Q: What does MACE-MPA-0 (machine-learned potential) give for Li2InGaO4 [P2/m]?
A: The Hill-averaged shear modulus GH is 58.86 GPa, the Young's modulus (Voigt–Reuss–Hill average) is 149.2 GPa, the Poisson's ratio (Voigt–Reuss–Hill average) is 0.267, the speed of sound (longitudinal, polycrystalline) is 5.899 km/s, the shear sound speed (polycrystalline) is 3.325 km/s and the θD from elastic constants is 507.3 K.